Compound; System; Method; Remark; Quadrupole coupling C_Q of ⁷¹Ga [MHz]; Field-gradient asymmetry η
amorphous InGaZnO4 quenched at 270 K/ps; "Ga atom (bonded to 4 O; 3.42 Å from the defect) at an O vacancy holding one H (charge +1; as H on metal; the missing O was bonded to 2 In and 1 Ga; nearest metals Ga at 1.5 Å, In at 2.2 Å, In at 2.7 Å, Ga at 3.5 Å and Ga at 3.6 Å)"; r²SCAN; "such values missed their lab check; a learned potential made the glass"; 11.6; 0.35